Computed values

crystal  space group  case  functional  result
Ag2 Ge1 Se6 W1  R3, No. 146  neutral point defect V<sub>Ag</sub> (site 2 of 2), 30-atom simulation cell  PBE  calculated HOMO-LUMO energy gap ΔE<sub>HL</sub> 0.000 eV
C1 Ca1 Na4 S1  P-6m2, No. 187  neutral point defect V<sub>Ca</sub>, 28-atom cell, chemical potentials of the pure elements  PBEsol  formation enthalpy 0.7 eV
Hf1 Si1 Ti1  Cmcm, No. 63  -  PBEsol  density of states within about 0.2 eV of the Fermi energy 1.242 states/eV per atom
ZnWO4  P2/c  (001) surface, 9.9 Å film  PET-OMat-S (machine-learned potential)  surface formation energy 1.0 J/m2